Compound & Space group & Case & Functional & Remark & Result \\
\hline
orthorhombic Ga12Ru3Fe & Amm2 & - & HISS & - & lowest q = 0 optical phonon frequency ν_opt (minus sign if imaginary) 74.73 cm-1 \\
In2S2BrI & Cm & - & rVV10 & - & mean atomic volume 30.8 Å3/atom \\
trigonal AgYSeS & P3m1 & 1/1 SL & r²SCAN & - & ε(0) 13.9 \\
Ba4N2HI & R-3m & - & MACE-MPA-0 (machine-learned potential) & - & lowest q = 0 optical phonon frequency ν_opt (minus sign if imaginary) 27.51 cm-1 \\
monoclinic GeSiCSn & Cc & - & r²SCAN & - & mean atomic volume 17.9 Å3/atom \\
monoclinic Ga2K2S2TeSe & Pm & - & PET-MAD-S 1.6 (machine-learned potential) & - & formation energy per atom -0.93 eV atom⁻¹ \\
rhombohedral Ga2Ag6Ca3Sr & R3m & - & PBEsol & - & mean atomic volume 21.2 Å3/atom \\
orthorhombic WBa2O5 & Pnma & - & r²SCAN & - & lowest q = 0 optical phonon frequency ν_opt (minus sign if imaginary) 36.44 cm-1; average electronic part of the relative permittivity 4.221; directionally averaged long-wavelength refractive index 2.054 \\
hexagonal PtAu & P-6m2 & - & PBEsol & without LO-TO splitting & top zone-centre optical mode 132 cm-1 \\
MgZnO2 & I41/amd & -2.25% biaxial strain in the (001) plane, other dimensions held & WC & - & ΔE vs. the undeformed cell 13.25 meV per atom; average in-plane normal stress (+ tensile, − compressive) -10.27 GPa \\
orthorhombic InScO3 & Pnma & - & PBEsol & - & mean atomic volume 11.9 Å3/atom \\
trigonal Be2LiNaSb2 & P-3m1 & +3.6% strain along [11-20], no Poisson relaxation & PBEsol & - & lowest q = 0 optical phonon frequency ν_opt (minus sign if imaginary) 44.40 cm-1 \\
monoclinic ZnAgIn2 & Pm & - & PET-OMAD-S (machine-learned potential) & - & modulus of rigidity (Hill average) 17.14 GPa; Hill-averaged Young's modulus 46.94 GPa; Poisson's ratio (Voigt–Reuss–Hill average) 0.369; v_L (polycrystal) 3.166 km s⁻¹; polycrystalline shear wave velocity 1.440 km s⁻¹; Debye temperature from elastic wave velocities 177.4 K \\
cubic ZnLa2Mg & Fm-3m & - & HISS & without LO-TO splitting & top zone-centre optical mode 204 cm-1 \\
tetragonal PbSi6C7 & I-4m2 & - & GFN1-xTB (tight binding) & - & lowest q = 0 optical phonon frequency ν_opt (minus sign if imaginary) 89.40 cm-1 \\
trigonal AlInSc2N4 & P3m1 & - & DD-PBE0 & - & calculated bandgap 3.05 eV \\